Computed values

formula & symmetry & system & method & DOS within ~0.2 eV of E_F [states/eV per atom] \\
\hline
Zn & - & slab model of the (10-10) surface, ~12 Å thick & PBE & 0.276 \\
HfNbSe4 (hafnium niobium selenide) & P2/m & - & PBE+D3(BJ) & 0.422 \\
Ta-V compound TaV & Cmmm & (100)-oriented surface, 9.6 Å slab & PBEsol & 1.105 \\
SnCuO2 & P4/nmm & (100) surface, 5.7 Å film & revPBE+D3(BJ) & 0.398 \\